Relaxed structures from a DFT study of Si on Hf's site near the interface of amorphous HfO2 on amorphous InGaZn4O7

They can include metastable forms and reference structures, such as a clean host or a free molecule. Learned potentials proposed many of the starting structures, and made any amorphous part.

A periodic cell (Ga11Hf39In11O157SiZn44), relaxed in r2SCAN:
263
Lattice="11 0 0 0 11 0 0 0 26.5684" pbc="T T T"
O 4.382 8.609 0.133
O 10.967 7.098 0.536
O 2.953 6.468 0.673
In 1.495 2.476 0.886
O 6.76 8.941 0.926
O 9.718 9.466 0.886
Zn 7.348 7.086 1.107
Zn 0.139 10.768 1.058
O 6.178 5.53 1.32
O 1.878 9.96 1.396
Zn 5.904 1.778 1.457
O 1.282 4.449 1.466
Zn 2.87 8.353 1.472
O 5.183 10.964 1.523
In 7.991 10.466 1.617
O 10.861 1.548 2.036
Zn 4.434 5.993 1.983
Zn 3.334 0.033 2.14
Zn 10.156 7.892 2.174
O 7.801 1.41 2.321
O 2.638 1.825 2.506
Zn 5.544 9.107 2.533
O 5.385 3.235 2.581
O 8.896 4.096 2.678
Zn 6.923 4.343 2.704
Ga 9.297 2.334 2.791
O 8.422 7.226 2.769
O 4.233 7.777 2.881
Zn 1.467 5.152 3.214
O 3.448 5.396 3.608
O 0.114 6.491 3.616
O 7.05 9.928 3.59
Zn 0.983 1.82 3.733
In 3.739 3.198 3.766
O 10.265 9.162 3.893
O 3.998 10.544 3.982
In 9.03 5.7 4.116
Zn 5.79 0.218 4.378
O 1.714 3.513 4.437
O 9.966 1.851 4.526
Zn 8.229 8.725 4.541
O 7.084 4.85 4.627
Ga 3.613 7.012 4.622
O 2.191 8.336 4.565
Ga 0.402 7.932 4.739
Zn 10.162 10.915 4.738
O 5.035 2.03 5.03
O 1.276 0.27 5.089
Ga 2.755 10.012 5.159
Zn 6.384 3.323 5.483
O 8.257 7.17 5.665
O 5.055 7.352 5.711
O 10.044 4.943 5.838
Zn 1.042 4.69 5.915
Zn 9.568 3.054 6.113
Zn 6.517 6.106 6.104
O 8.893 10.311 6.084
O 2.403 6.08 6.243
O 6.026 10.818 6.367
O 0.075 7.869 6.534
Ga 1.175 1.349 6.63
O 7.781 2.384 6.72
Zn 5.383 8.955 6.749
Zn 4.692 1.273 6.773
Ga 7.715 0.461 6.92
O 0.48 3.007 6.917
O 5.324 4.454 6.865
O 3.348 9.475 6.856
In 9.443 6.551 7.321
O 2.85 1.104 7.357
Zn 10.291 9.537 7.37
Zn 3.708 5.282 7.489
Zn 2.009 7.658 7.498
O 10.976 0.389 7.649
O 7.58 5.514 7.958
In 6.557 3.635 8.422
O 6.354 8.326 8.362
Ga 2.683 10.452 8.429
O 5.219 1.988 8.511
O 1.351 9.163 8.614
O 7.694 0.25 8.73
Zn 0.641 3.844 8.727
O 10.595 5.46 8.704
O 9.416 8.357 8.717
O 3.471 6.91 8.845
O 2.599 4.141 8.873
Zn 3.305 2.347 9.215
Ga 0.212 0.907 9.412
Zn 4.646 8.35 9.476
Zn 5.748 0.505 9.625
In 6.717 6.443 9.62
O 4.184 10.237 9.572
O 2.022 0.777 9.773
In 7.756 9.324 9.78
O 10.713 2.577 9.88
O 5.314 4.875 10.015
In 0.004 8.897 10.256
O 10.072 10.838 10.323
Zn 8.281 1.339 10.404
O 7.349 3.094 10.405
In 3.24 5.504 10.441
Ga 10.289 5.857 10.448
O 8.433 6.078 10.857
O 0.634 7.013 10.885
O 6.05 7.981 10.883
O 4.033 2.072 11.04
O 6.942 10.955 11.077
Zn 5.53 3.334 11.349
O 8.991 8.81 11.48
In 3.256 10.958 11.516
Zn 8.407 4.238 11.633
O 1.59 9.669 11.595
O 10.412 4.515 11.749
Zn 10.804 2.586 11.839
O 2.293 4.519 12.085
O 3.733 6.842 12.112
Zn 2.074 7.931 12.123
Zn 9.463 10.59 12.196
O 9.102 1.57 12.273
Zn 2.731 2.629 12.494
Zn 8.282 7.343 12.499
O 4.712 9.779 12.536
Ga 5.148 7.965 12.622
Zn 6.374 10.787 12.909
Zn 0.565 5.382 13.07
O 0.962 1.826 13.2
O 5.121 3.995 13.163
O 3.691 1.008 13.437
O 6.557 6.996 13.406
Zn 3.5 5.207 13.545
O 8.174 4.091 13.557
O 1.328 7.055 13.635
O 6.542 1.599 13.768
Ga 8.274 2.263 13.816
O 9.497 6.653 13.872
O 10.189 9.984 13.868
Zn 6.5 5.068 13.968
Zn 0.911 10.971 14.099
Zn 10.738 8.107 14.205
O 7.187 9.583 14.253
O 2.212 9.635 14.425
O 2.927 3.229 14.544
Zn 4.054 10.284 14.555
Hf 4.81 2.26 14.652
O 4.603 8.248 14.654
O 10.942 4.308 14.75
O 9.292 1.54 15.17
Hf 1.123 2.76 15.157
O 3.142 5.88 15.336
Hf 2.483 7.857 15.331
Hf 9.326 5.388 15.435
Hf 8.726 10.269 15.369
Hf 6.53 7.859 15.483
O 7.294 5.933 15.623
O 4.765 0.696 15.983
O 0.834 0.923 15.956
O 5.165 3.814 15.982
O 0.547 7.637 15.999
O 8.544 8.376 16.114
O 8.234 3.831 16.232
O 7.533 0.44 16.532
O 10.437 9.989 16.521
O 1.84 3.511 16.951
Hf 3.457 4.801 16.991
O 5.328 6.508 16.968
O 5.913 9.082 17.009
Hf 8.678 2.104 17.135
O 2.954 8.61 17.08
Hf 6.572 4.745 17.334
O 9.778 6.043 17.315
Si 0.396 0.06 17.415
Hf 10.341 8.06 17.508
Hf 5.803 0.046 17.628
O 10.098 0.916 18.126
O 10.153 3.441 18.11
Hf 4.457 7.935 18.116
O 1.612 0.855 18.237
O 7.231 2.876 18.299
O 4.857 4.256 18.449
O 3.022 6.225 18.385
O 0.26 9.742 18.635
Hf 0.899 2.615 18.709
O 7.533 5.833 18.796
O 8.779 8.607 18.889
O 4.645 9.914 18.93
O 7.411 0.236 18.989
O 5.085 1.53 19.212
Hf 9.366 5.04 19.228
O 0.526 7.272 19.202
O 2.286 3.872 19.461
Hf 9.222 10.509 19.641
O 5.578 7.451 19.836
Hf 4.193 3.318 20.093
Hf 1.855 5.837 20.103
Hf 7.11 1.967 20.244
Hf 7.603 7.672 20.246
O 8.602 3.604 20.435
Hf 1.063 8.916 20.371
O 10.963 4.985 20.513
Hf 4.334 0.002 20.55
O 0.471 2.102 20.633
O 2.368 10.447 20.589
O 8.856 1.091 20.807
O 2.686 7.684 20.814
O 8.917 6.399 20.923
O 5.907 3.43 21.124
O 10.8 10.401 21.081
O 3.324 1.742 21.169
O 3.646 5.157 21.213
O 8.296 9.505 21.252
O 6.13 0.548 21.442
Hf 9.8 2.611 21.747
Hf 4.69 7.352 21.676
Hf 1.565 0.838 21.867
O 4.693 9.463 21.882
O 10.962 7.991 22.001
O 6.69 7.987 22.16
O 1.399 5.903 22.334
Hf 10.219 5.947 22.448
O 7.873 2.514 22.732
O 5.79 5.875 22.673
Hf 6.565 10.043 22.716
Hf 9.921 9.854 22.906
O 10.81 1.148 23.016
O 1.77 3.216 22.982
Hf 6.534 4.06 23.003
O 1.524 9.762 23.003
O 10.339 3.99 23.127
Hf 2.958 4.686 23.138
O 3.6 7.25 23.39
Hf 1.586 7.729 23.38
O 8.297 5.476 23.46
O 8.286 10.884 23.547
O 4.626 3.481 23.639
O 2.376 0.974 23.8
O 8.869 8.238 23.753
Hf 7.109 7.076 24.09
O 5.737 0.597 24.244
O 0.002 6.762 24.429
Hf 0.557 2.486 24.533
O 6.081 8.898 24.507
Hf 7.755 1.48 24.708
O 10.746 9.713 24.802
Hf 4.069 1.878 24.87
Zn 9.138 4.171 24.875
O 2.501 5.619 24.884
O 7.176 3.563 24.988
Hf 1.831 10.426 25.03
O 9.542 2.135 25.103
O 2.157 8.405 25.226
O 5.613 6.118 25.27
Hf 3.909 7.139 25.487
O 2.402 2.894 25.625
Hf 9.871 8.075 25.642
O 10.982 4.139 25.694
O 3.668 0.022 25.772
O 8.198 7.004 25.905
O 0.806 0.891 26.062
Hf 5.561 10.165 26.085
O 7.314 0.343 26.334
Zn 5.914 4.389 26.283
O 5.127 2.58 26.39
Hf 1.117 5.627 26.411

A periodic cell (Ga11Hf39In11O157SiZn44), relaxed in r2SCAN:
263
Lattice="11 0 0 0 11 0 0 0 26.5684" pbc="T T T"
O 4.389 8.57 0.162
O 10.948 7.082 0.565
O 2.939 6.441 0.691
In 1.469 2.48 0.85
O 6.777 8.943 0.931
O 9.72 9.469 0.871
Zn 7.342 7.081 1.113
Zn 0.162 10.751 1.064
O 6.175 5.524 1.327
Zn 5.908 1.762 1.431
O 1.268 4.439 1.485
Zn 2.855 8.334 1.462
O 1.858 9.93 1.53
O 5.167 10.95 1.543
In 7.998 10.491 1.584
O 10.86 1.544 2.036
Zn 4.432 6.004 1.983
Zn 3.325 0.033 2.172
Zn 10.177 7.911 2.177
O 7.809 1.421 2.319
O 2.63 1.84 2.483
Zn 5.541 9.123 2.519
O 5.417 3.207 2.598
O 8.905 4.112 2.682
Zn 6.931 4.346 2.701
Ga 9.305 2.347 2.776
O 8.433 7.244 2.784
O 4.244 7.786 2.895
Zn 1.481 5.168 3.213
O 3.458 5.405 3.624
O 7.049 9.95 3.587
Zn 0.99 1.835 3.719
In 3.74 3.2 3.738
O 0.129 6.508 3.66
O 10.26 9.175 3.912
O 3.998 10.582 4.033
In 9.057 5.701 4.118
Zn 5.798 0.242 4.382
O 1.726 3.517 4.448
Zn 8.214 8.673 4.423
O 9.964 1.884 4.522
O 7.099 4.889 4.625
Ga 3.622 7.038 4.616
O 2.2 8.358 4.587
Zn 10.145 10.944 4.71
Ga 0.412 7.963 4.769
O 5.035 2.064 5.047
O 1.273 0.299 5.101
Ga 2.742 10.036 5.184
Zn 6.368 3.373 5.471
O 8.289 7.207 5.664
O 5.053 7.386 5.726
Zn 1.062 4.697 5.91
O 10.061 4.97 5.865
Zn 9.573 3.077 6.105
Zn 6.539 6.155 6.091
O 8.91 10.429 6.113
O 2.388 6.107 6.263
O 6.017 10.861 6.393
Ga 1.197 1.363 6.644
O 0.11 7.966 6.582
O 7.773 2.445 6.738
Zn 5.365 9.001 6.737
Zn 4.687 1.319 6.785
Ga 7.697 0.529 6.935
O 0.471 3.007 6.928
O 5.354 4.513 6.875
O 3.29 9.501 6.906
In 9.478 6.596 7.313
O 2.866 1.148 7.405
Zn 10.203 9.596 7.358
Zn 3.721 5.323 7.471
Zn 2.015 7.711 7.545
O 0.144 0.303 7.731
O 7.633 5.559 7.958
O 6.349 8.377 8.342
In 6.593 3.683 8.414
O 5.238 2.045 8.527
Ga 2.675 10.498 8.492
Zn 0.655 3.916 8.708
O 10.703 5.605 8.719
O 9.399 8.421 8.737
O 7.722 0.305 8.751
O 3.517 6.942 8.823
O 2.617 4.174 8.893
O 1.498 9.111 8.891
Zn 3.343 2.394 9.227
Ga 0.266 0.966 9.457
Zn 4.639 8.409 9.462
Zn 5.778 0.569 9.631
In 6.729 6.5 9.584
O 4.216 10.304 9.608
O 10.644 2.632 9.776
In 7.699 9.373 9.792
O 2.072 0.844 9.852
O 5.349 4.931 10.007
In 10.917 8.969 10.287
Zn 8.288 1.415 10.403
O 7.381 3.175 10.404
In 3.306 5.575 10.429
Ga 10.273 5.964 10.442
O 10.146 10.916 10.412
O 8.422 6.171 10.858
O 6.071 8.037 10.855
O 6.948 0.029 11.104
O 4.101 2.149 11.102
O 0.524 7.162 11.074
Zn 5.605 3.436 11.383
O 8.93 8.897 11.48
In 3.381 0.071 11.574
Zn 10.725 2.702 11.731
Zn 8.405 4.339 11.653
O 10.408 4.618 11.711
O 1.653 9.886 11.979
O 2.276 4.729 12.057
O 3.741 6.966 12.059
Zn 2.105 8.03 12.129
Zn 9.346 10.664 12.231
O 9.073 1.648 12.281
Zn 2.716 2.824 12.303
Zn 8.29 7.421 12.538
Ga 5.168 8.028 12.578
O 4.763 9.816 12.567
O 1.035 1.96 12.881
Zn 0.516 5.614 13.031
Zn 6.396 10.822 12.959
O 5.154 4.13 13.15
O 6.534 7.117 13.448
Zn 1.022 10.975 13.528
O 3.588 0.888 13.602
O 8.181 4.148 13.571
Zn 3.491 5.253 13.618
O 6.484 1.678 13.721
O 1.427 7.24 13.719
Ga 8.226 2.317 13.831
O 9.547 6.695 13.844
O 10.226 10.012 13.82
Zn 6.498 5.144 14.005
O 2.991 3.312 14.292
Zn 10.749 8.163 14.301
O 7.241 9.666 14.298
O 10.961 4.402 14.632
Hf 4.783 2.264 14.672
O 4.452 8.321 14.743
Zn 4.032 10.297 14.767
Hf 1.178 2.876 14.886
O 9.189 1.528 15.164
O 0.761 1.002 15.33
O 2.02 9.881 15.276
Hf 9.309 5.365 15.412
Hf 8.814 10.329 15.385
O 3.082 5.778 15.501
Hf 2.483 7.72 15.549
Hf 6.534 7.899 15.536
O 7.312 5.959 15.606
O 4.827 0.751 16.048
O 5.109 3.777 16.019
O 0.511 7.549 16.069
O 8.569 8.415 16.129
O 8.246 3.827 16.263
Si 1.072 10.759 16.347
O 10.619 9.982 16.47
O 7.622 0.359 16.647
O 1.875 3.201 16.754
O 5.441 6.547 17.003
O 5.871 9.109 16.993
Hf 8.726 2.077 17.209
Hf 3.389 4.58 17.161
O 9.722 6.018 17.267
O 2.885 8.435 17.32
Hf 6.607 4.711 17.39
Hf 10.209 8.03 17.518
Hf 5.874 0.059 17.717
O 1.653 0.478 17.665
O 10.319 3.462 18.052
Hf 4.527 7.88 18.199
O 10.05 0.98 18.295
O 7.221 2.779 18.311
O 3.031 6.084 18.435
Hf 0.852 2.187 18.463
O 4.911 4.195 18.498
O 7.63 5.719 18.831
O 8.573 8.583 18.843
O 10.985 9.355 18.863
O 4.754 9.831 18.984
O 7.424 0.205 19.112
O 5.035 1.435 19.21
O 2.313 3.678 19.174
Hf 9.559 5.074 19.216
O 0.33 6.811 19.295
Hf 9.311 10.491 19.629
O 5.614 7.326 19.88
Hf 4.175 3.172 20.096
Hf 1.853 5.615 20.094
Hf 7.217 1.926 20.349
Hf 7.638 7.604 20.288
O 8.669 3.556 20.357
Hf 1.046 8.753 20.399
O 0.635 1.904 20.463
O 2.369 10.31 20.501
Hf 4.345 10.915 20.573
O 10.961 4.614 20.735
O 2.719 7.507 20.705
O 8.988 1.065 20.887
O 9.019 6.353 20.93
O 5.896 3.365 21.112
O 3.332 1.616 21.212
O 3.543 4.902 21.219
O 10.897 10.328 21.151
O 8.381 9.432 21.293
O 6.136 0.48 21.472
Hf 10.043 2.684 21.558
Hf 4.668 7.335 21.696
Hf 1.579 0.665 21.866
O 4.674 9.398 21.919
O 10.968 7.945 22.08
O 6.692 7.958 22.184
O 1.389 5.869 22.361
Hf 10.225 5.847 22.491
O 7.836 2.487 22.68
O 5.745 5.837 22.652
Hf 6.55 9.996 22.755
O 1.701 3.176 22.939
Hf 9.857 9.821 22.866
O 10.836 1.131 22.961
Hf 6.518 4.016 22.978
O 1.714 9.675 23.014
O 10.284 3.89 23.202
Hf 2.92 4.602 23.164
O 3.575 7.222 23.405
O 8.271 5.443 23.45
Hf 1.555 7.668 23.462
O 4.609 3.423 23.641
O 8.254 10.836 23.573
O 2.358 0.951 23.814
O 8.833 8.21 23.795
Hf 7.099 7.027 24.1
O 5.705 0.539 24.257
Hf 0.522 2.421 24.502
O 10.963 6.678 24.495
O 6.044 8.845 24.536
Hf 7.747 1.472 24.659
O 10.791 9.629 24.732
Hf 4.053 1.836 24.873
Zn 9.124 4.103 24.898
O 2.465 5.611 24.893
O 7.168 3.533 24.984
Hf 1.844 10.379 25.017
O 9.532 2.047 25.126
O 5.596 6.07 25.272
O 2.139 8.358 25.304
Hf 3.903 7.107 25.501
O 2.385 2.88 25.585
Hf 9.851 8.053 25.646
O 10.967 4.07 25.744
O 3.653 10.983 25.802
O 8.186 6.962 25.923
O 0.815 0.838 26.067
Hf 5.551 10.14 26.088
O 7.269 0.365 26.333
Zn 5.9 4.363 26.281
O 5.09 2.572 26.399
Hf 1.079 5.605 26.411

A periodic cell (Ga11Hf39In11O157SiZn44), relaxed in r2SCAN:
263
Lattice="11 0 0 0 11 0 0 0 26.5684" pbc="T T T"
O 4.377 8.588 0.115
O 10.902 7.11 0.56
O 2.922 6.469 0.651
In 1.52 2.486 0.843
O 6.761 8.966 0.9
O 9.705 9.501 0.863
Zn 0.172 10.769 1.042
Zn 7.326 7.103 1.102
O 6.161 5.542 1.315
Zn 5.894 1.772 1.411
Zn 2.845 8.362 1.433
O 1.3 4.45 1.469
O 5.151 10.957 1.534
O 1.83 9.935 1.604
In 7.978 10.511 1.571
O 10.892 1.564 2.016
Zn 4.411 6.023 1.95
Zn 3.322 0.025 2.198
Zn 10.164 7.946 2.184
O 7.819 1.43 2.318
O 2.654 1.844 2.48
Zn 5.539 9.136 2.509
O 5.449 3.2 2.613
O 8.927 4.115 2.657
Zn 6.949 4.358 2.68
Ga 9.327 2.348 2.758
O 8.425 7.24 2.772
O 4.234 7.799 2.863
Zn 1.486 5.155 3.215
O 3.469 5.405 3.598
O 0.138 6.5 3.645
O 7.058 9.939 3.578
Zn 1.006 1.819 3.722
In 3.765 3.201 3.74
O 10.264 9.16 3.918
O 4.019 10.566 4.046
In 9.078 5.692 4.108
Zn 5.82 0.239 4.386
O 1.745 3.508 4.434
Zn 8.214 8.653 4.426
O 9.982 1.865 4.505
O 7.13 4.858 4.614
Ga 3.641 7.034 4.592
O 2.215 8.342 4.602
Zn 10.15 10.928 4.726
Ga 0.425 7.947 4.763
O 1.291 0.281 5.113
O 5.047 2.047 5.052
Ga 2.764 10.018 5.201
Zn 6.401 3.341 5.461
O 8.316 7.179 5.662
O 5.09 7.363 5.681
Zn 1.081 4.663 5.913
O 10.087 4.942 5.854
Zn 9.594 3.05 6.102
Zn 6.569 6.123 6.079
O 8.94 10.398 6.143
O 2.412 6.069 6.247
O 6.052 10.839 6.391
O 0.126 7.925 6.576
Ga 1.21 1.324 6.671
O 7.801 2.405 6.747
Zn 5.423 8.973 6.692
Zn 4.702 1.282 6.785
O 0.488 2.974 6.925
O 5.403 4.484 6.87
O 3.343 9.469 6.911
Ga 7.724 0.491 6.974
In 9.521 6.554 7.319
O 2.885 1.097 7.421
Zn 3.747 5.26 7.433
Zn 10.243 9.554 7.388
Zn 2.027 7.651 7.533
O 0.145 0.28 7.755
O 7.699 5.48 7.937
O 6.413 8.317 8.289
In 6.633 3.616 8.409
O 5.264 1.994 8.522
Ga 2.704 10.437 8.506
Zn 0.682 3.868 8.718
O 10.731 5.558 8.746
O 7.725 0.265 8.796
O 2.657 4.105 8.842
O 3.537 6.869 8.79
O 9.441 8.373 8.763
O 1.5 9.06 8.851
Zn 3.352 2.323 9.243
Zn 4.686 8.328 9.332
Ga 0.295 0.908 9.494
In 6.817 6.428 9.549
O 4.248 10.205 9.636
Zn 5.774 0.54 9.67
O 10.739 2.588 9.829
In 7.753 9.338 9.8
O 2.104 0.748 9.869
O 5.405 4.885 10
In 10.987 8.926 10.331
O 7.417 3.109 10.41
In 3.333 5.483 10.382
O 10.163 10.861 10.444
Zn 8.265 1.329 10.516
Ga 10.327 5.901 10.487
O 6.13 7.988 10.763
O 8.462 6.11 10.886
O 4.139 2.058 11.08
O 0.576 7.105 11.091
O 6.891 10.953 11.163
Zn 5.629 3.353 11.36
O 8.952 8.858 11.512
In 3.445 10.927 11.591
Zn 8.451 4.261 11.667
O 10.46 4.546 11.749
Zn 10.777 2.616 11.787
O 1.694 9.765 11.949
O 2.332 4.56 11.989
O 3.783 6.862 12.03
Zn 2.127 7.918 12.216
Zn 9.412 10.6 12.303
O 9.107 1.579 12.35
Zn 2.748 2.644 12.372
Ga 5.263 7.902 12.394
Zn 8.33 7.382 12.572
O 4.776 9.615 12.77
O 1.046 1.781 12.94
O 5.198 4.025 13.142
Zn 0.592 5.44 13.119
Zn 6.442 10.768 13.069
O 3.773 0.818 13.516
Zn 3.535 5.14 13.464
O 6.515 7.131 13.486
O 8.223 4.107 13.574
Zn 1.13 10.773 13.663
O 6.608 1.633 13.845
O 1.462 7.088 13.788
O 9.561 6.654 13.866
O 10.287 9.941 13.887
Ga 8.351 2.288 13.958
Zn 6.52 5.094 13.996
Zn 10.808 8.078 14.343
O 2.943 3.133 14.365
O 7.413 9.682 14.368
Hf 4.826 2.235 14.663
O 10.975 4.259 14.666
Zn 4.01 10.163 14.745
Hf 1.113 2.598 14.958
O 2.06 9.573 15.019
O 9.547 1.598 15.225
O 3.197 5.686 15.237
Hf 9.356 5.308 15.399
O 4.457 8.308 15.421
O 1.21 0.718 15.524
O 7.337 5.942 15.549
Hf 9.011 10.317 15.502
Hf 6.639 7.927 15.597
Hf 2.405 7.536 15.708
O 4.809 0.763 16.042
O 5.123 3.809 16.012
O 0.43 7.253 16.108
O 8.206 3.779 16.186
O 8.665 8.427 16.196
O 7.694 0.495 16.543
O 10.842 9.804 16.571
Si 1.463 10.382 16.62
O 1.82 3.209 16.789
Hf 3.354 4.627 16.954
O 5.722 6.73 17.107
O 6.107 9.263 17.09
Hf 8.747 2.139 17.263
Hf 6.603 4.825 17.348
O 9.493 5.981 17.293
O 2.447 9.078 17.295
O 3.039 6.573 17.572
Hf 10.238 7.945 17.592
Hf 5.933 0.194 17.659
O 1.691 0.487 17.876
Hf 4.482 8.176 17.909
O 10.248 3.474 18.122
O 10.082 0.954 18.287
O 7.236 2.93 18.335
O 4.8 4.442 18.42
Hf 0.841 2.179 18.472
O 4.611 10.057 18.828
O 8.54 8.618 18.851
O 7.525 5.783 18.957
O 10.941 9.238 19.034
O 7.46 0.334 19.054
O 0.199 6.569 19.149
O 5.086 1.61 19.195
O 2.244 3.952 19.161
Hf 9.486 5.107 19.239
O 5.4 7.546 19.702
Hf 9.289 10.525 19.658
Hf 4.153 3.354 20.022
Hf 7.504 7.567 20.141
Hf 7.168 2.03 20.334
Hf 1.6 5.588 20.271
Hf 4.318 0.074 20.497
O 0.57 2.047 20.488
O 8.581 3.645 20.451
O 2.577 7.479 20.637
Hf 1.099 8.937 20.55
O 2.357 10.481 20.574
O 8.941 1.149 20.876
O 10.833 4.661 20.853
O 8.957 6.458 20.939
O 3.289 1.794 21.092
O 5.841 3.481 21.094
O 10.854 10.47 21.194
O 3.452 4.967 21.257
O 8.312 9.545 21.314
O 6.097 0.563 21.438
Hf 9.95 2.75 21.619
Hf 4.577 7.391 21.595
O 4.648 9.469 21.788
Hf 1.553 0.877 21.875
O 6.622 7.976 22.065
O 10.931 7.976 22.079
O 1.296 5.861 22.4
O 5.665 5.9 22.586
Hf 10.06 5.946 22.554
Hf 6.548 10.009 22.625
O 7.756 2.532 22.702
O 1.604 3.128 22.898
Hf 9.812 9.868 22.869
O 10.794 1.19 23.026
Hf 6.447 4.086 22.974
O 1.645 9.656 22.967
Hf 2.831 4.567 23.177
O 10.191 3.955 23.281
O 8.159 5.475 23.434
O 3.526 7.325 23.353
Hf 1.493 7.667 23.489
O 4.545 3.468 23.642
O 8.198 10.854 23.593
O 2.468 0.927 23.738
O 8.808 8.189 23.736
Hf 7.015 7.094 24.041
O 5.654 0.63 24.273
O 10.893 6.708 24.519
O 6.021 8.918 24.454
Hf 7.675 1.502 24.647
Hf 0.395 2.5 24.556
O 10.743 9.652 24.728
O 2.386 5.686 24.845
Hf 4.035 1.854 24.874
Hf 1.818 10.417 24.94
O 7.099 3.573 24.997
Zn 9.023 4.149 24.966
O 9.45 2.083 25.188
O 5.545 6.098 25.218
O 2.1 8.413 25.303
O 2.304 2.949 25.514
Hf 3.861 7.146 25.453
Hf 9.79 8.084 25.649
O 3.603 0.011 25.819
O 10.869 4.137 25.794
O 8.117 7.003 25.88
O 0.807 0.869 26.027
Hf 5.516 10.174 26.062
O 7.208 0.414 26.342
Zn 5.845 4.4 26.283
O 4.996 2.63 26.435
Hf 1.04 5.636 26.423
